Simulation summary

MgS6SeZn6 (R3m) (-1% biaxial strain in the (0001) plane) was studied in HSE06, where its computed minimum direct energy gap equals 2.795 eV.